DFT results

We ran DFT-PBEsol on Fe5Co2 (space group C2/m) and found that its smallest first-neighbour distance of iron is 2.419 Å and its maximum distance from Fe to its first-shell neighbors is 2.436 Å.
When Fe₂Pd₃Ni₃ (space group Pm) is calculated with DFT-PBEsol, the smallest first-neighbour distance of iron is 2.453 Å and the maximum distance from Fe to its first-shell neighbors is 2.659 Å.
When Zr₄Fe₇Ge₆ (space group Im3̄m) (under biaxial strain of +4.5% in the (001) plane) is calculated with DFT-r2SCAN (remark: doubtful: two programs disagree under PBEsol), the smallest first-neighbour distance of iron is 2.472 Å.
When Fe₃PtNi₄ (space group C2/m) is calculated with DFT-PBEsol, the smallest first-neighbour distance of iron is 2.453 Å and the maximum distance from Fe to its first-shell neighbors is 2.651 Å.
When FeCo₄Ni₈ (space group C2/m) is calculated with DFT-PBEsol, the smallest first-neighbour distance of iron is 2.450 Å and the maximum distance from Fe to its first-shell neighbors is 2.461 Å.
We ran DFT-HSE06 on FeSbTe (space group P2₁/c) and found that its smallest first-neighbour distance of iron is 2.461 Å and its maximum distance from Fe to its first-shell neighbors is 2.599 Å.
We ran DFT-PBEsol on Ti₇Fe₄Co₂ (space group C2/m) and found that its smallest first-neighbour distance of iron is 2.347 Å and its maximum distance from Fe to its first-shell neighbors is 2.913 Å.
We ran DFT-PBEsol on MnFe₆ (space group C2/m) (remark: not the ground state; doubtful) and found that its smallest first-neighbour distance of iron is 2.402 Å and its maximum distance from Fe to its first-shell neighbors is 2.428 Å.
We ran DFT-PBEsol on Cu₃Fe₂Co (space group Pm) and found that its smallest first-neighbour distance of iron is 2.426 Å and its maximum distance from Fe to its first-shell neighbors is 2.645 Å.